First-principles data

| crystal | symmetry | system | functional | remark | net spin magnetization integrated over the cell [μB] | maximum local spin moment [μB] |
|---|---|---|---|---|---|---|
| ordered Al0.75In0.25N | P-43m | substitutional Fe on the In site (Fe_In), 1 of 4 replaced | PBE | - | 5.001 | 3.702 |
| Ge3Si | P-1 | neutral H interstitial, 32-atom cell | HSE03 | doubtful: differences from other cells or methods may come from unequal k-meshes, smearings or other settings | 0.000 | 0.000 |
| half-Heusler VCoSb | - | substitutional Ta on the vanadium site (Ta_V), 1 of 8 replaced | SCAN | - | 8.026 | 1.827 |
| ordered GaTe0.75Se0.25 | P3m1 | neutral antisite Ga on the Te sublattice (Ga_Te) (site 2 of 3), 32-atom supercell | r²SCAN+D3(BJ) | doubtful: the moment doesn't fit the electron count, so bands are partly filled on this k-mesh | 0.788 | 0.150 |